r²SCAN predicts that Ni3Rh2 in R-3m has an absorption cross section per unit volume of a small sphere in water from 400 to 700 nm of 9.8 μm²/μm³ and an absorption cross section per unit volume of a small sphere in water from 700 to 1350 nm of 2.5 μm²/μm³. r²SCAN predicts that C14 Fe2Ta has an EFG tensor eigenvalue Vzz for Ta of -0.26 ×10²¹ V/m², a Ta-site field-gradient asymmetry parameter of 0.00, a modulus of the tantalum nuclear quadrupole coupling e²Qq/h of 19.9 MHz and a frequency of the uppermost Ta NQR line of 4.27 MHz. r²SCAN gives In7Pt4Sr3 in C2/m a bulk resistivity times mean free path along the axis where the product is largest of 34.5 ×10⁻¹⁶ Ω m². r²SCAN+rVV10 predicts that ordered Y3SnTe0.5Se1.5 in C2/m has a ΔHf of -1.61 eV atom⁻¹. r²SCAN gives RbBaN3H6 in C2/c a V/N of 13.7 Å³/atom. r²SCAN gives V2PaScO8 in I-4 a number of 3d electrons per scandium atom in filled states of 1.1, a centroid of the occupied Sc 3d PDOS (E_VBM = 0) of -5.19 eV, a number of 6d electrons per protactinium atom in filled states of 1.5, a centroid of the occupied Pa 6d PDOS (E_VBM = 0) of -6.16 eV, a number of 5f electrons per protactinium atom in filled states of 1.4 and a centroid of the occupied Pa 5f PDOS (E_VBM = 0) of -4.47 eV. r²SCAN predicts that NiSrGeN in P4/nmm has an EFG tensor eigenvalue Vzz for Sr of 5.69 ×10²¹ V/m², a Sr-site field-gradient asymmetry parameter of 0.00, a modulus of the strontium nuclear quadrupole coupling e²Qq/h of 41.9 MHz, a frequency of the uppermost Sr NQR line of 6.99 MHz, an EFG tensor eigenvalue Vzz for Ni of -2.09 ×10²¹ V/m² and a Ni-site field-gradient asymmetry parameter of 0.00. r²SCAN gives InZnSc2 in P4/mmm a width of the energy range where the principal components of Re ε differ in sign of 0.06 eV and an avg. Im ε_inter for λ from 800 to 2500 nm of 19. r²SCAN+rVV10 gives Bi3La6Te2Se in C2/m a bulk modulus B of 58 GPa. r²SCAN predicts that RhRuMnSb in F-43m has an absorption cross section per unit volume of a small sphere in water from 400 to 700 nm of 11 μm²/μm³ and an absorption cross section per unit volume of a small sphere in water from 700 to 1350 nm of 5.9 μm²/μm³. r²SCAN predicts that Al5Sc in Cmmm has a bulk resistivity times mean free path along the axis where the product is largest of 15.0 ×10⁻¹⁶ Ω m². r²SCAN predicts that Ru2DyBa3O9 in P6_3/mmc has a bulk modulus B of 132 GPa. r²SCAN predicts that ZnAu4Mg2Sr in R-3m has a bulk modulus B of 67 GPa. HSE gives Rb2NaMn3F12 in P-1 a theoretical smallest direct gap of 3.65 eV. Experimentally, CsNO2 (cubic, Pm-3m) has a density of 3.5 g/cm³. r²SCAN predicts that CsNO2 in P3_121 has a shear modulus of 7.7 GPa, an elastic modulus (E) of 20.3 GPa, a Poisson's ratio of 0.32, a crystal density of 3.70 g/cc, a bulk modulus of elasticity of 18.4 GPa and a universal anisotropic index of 0.15. r²SCAN gives Y2Zr2O5S2 in I4/mmm a ΔHf of -3.35 eV atom⁻¹. r²SCAN gives Rh4Pt2Sn2B in I4/mmm a R at λ = 450 nm of 58 %, a R at λ = 550 nm of 63 %, a R at λ = 633 nm of 63 % and a R at λ = 650 nm of 63 %. r²SCAN gives Fr2NaGa3F12 in R-3m a ΔHf of -3.02 eV atom⁻¹. HSE predicts that ordered La3AsTe0.5Se1.5 in C2/m has a theoretical SOC-corrected band gap of 0.00 eV. r²SCAN+rVV10 gives Tl3NbSe3S in R3m a m*_DOS (electrons) of 4.5 m0, a conduction band effective density of states Nc at 300 K of 2.4e+20 cm⁻³, an energy distance from the lowest conduction band to the next of 0.00 eV, a hole mass of 0.66 m0, a hole density-of-states effective mass of 1.6 m0 and an effective density of states for holes at T = 300 K of 5.2e+19 cm⁻³. r²SCAN gives Ga4Cu4Ba in I4/m a bulk resistivity times mean free path along the axis where the product is largest of 52.6 ×10⁻¹⁶ Ω m². r²SCAN gives Pa2Ac2O7 in Fd-3m an EFG tensor eigenvalue Vzz for Ac of -27.2 ×10²¹ V/m² and an Ac-site field-gradient asymmetry parameter of 0.00. r²SCAN predicts that Cu6Zn2Ge in P-1 has an average Bader charge of Cu of -0.05 e, an average Bader charge of Zn of 0.22 e and an average Bader charge of Ge of -0.13 e. r²SCAN predicts that Ag3La in Pmmn has a CIE 1976 lightness of 81, a color coordinate a* of -1, a b* coordinate in CIELAB colour space of 10 and a C*ab of 10.